Computed values

compound	system	method	remark	out-of-plane IR intensity per cell [km/mol]
low-cristobalite SiO₂(101) (single-silanol coverage: 4.9 nm⁻²)	band of the rock of CH3 bonded to N (mixed with the bend of OH bonded to Si; antisymmetric N-C stretch of CH3 bonded to N; the 3rd highest in wavenumber of 3 such; one mode per cell) at the reacting site after the step O-H* + Mo(NMe2)4 → O-Mo(NMe2)3* + HNMe2, simulation cell of 1.6 nm²	r²SCAN+rVV10	not checked against measurements; the product may have lower forms	16